DFT results

PBEsol gives the scandium indium nitride ScIn<sub>2</sub>N<sub>3</sub> (P3m1) ((0001) in-plane biaxial strain of +1%) a volume per atom of 15.2 Å3/atom.
PET-OMat-S (machine-learned potential) gives the Ca-Zr-Bi compound CaZrBi<sub>2</sub> (R-3m) (+2.4% uniaxial strain parallel to [1-100]) a volume per atom of 30.5 Å3/atom.
PBEsol predicts that Lu<sub>2</sub>SiS (R-3m) has a volume per atom of 20.5 Å3/atom.
HSEsol predicts that Sc8Zr2ZnIn (I4/mmm) has a volume per atom of 22.7 Å3/atom.